Computed values

When a CsHSe(110) slab [#11] (10.8-Å-thick slab) is calculated with r2SCAN meta-GGA, the ionization energy is 4.4 eV. When a sheet of PtSSe [P-3m1] (2 layers) is calculated with BEEF-vdW (remark: doubtful), the ionization energy is 6.7 eV. We ran r²SCAN+D3(BJ) on a BiCuO2(010) slab [#12] (7.2-Å-thick slab) and found that its ionization energy is 4.5 eV. We ran PBEsol+D3(BJ) on a CdTlRbSe2(010) slab [#12] (8.8-Å-thick slab) and found that its ionization energy is 4.0 eV. We ran rVV10 on a 2D sheet of Sb2AsSe2 [#12] (1L) and found that its ionization energy is 4.3 eV. We ran DFT (PBEsol) on the (100) surface of SrCaTi2O6 [I-42m] (10.8 Å film) and found that its ionization energy is 6.3 eV. When a Ca2BaBr6(11-20) slab [#162] (7.4-Å-thick slab) is calculated with r2SCAN meta-GGA, the ionization energy is 7.1 eV. When a SrO3(010) slab [#41] (12.9-Å-thick slab) is calculated with EV93, the ionization energy is 3.8 eV.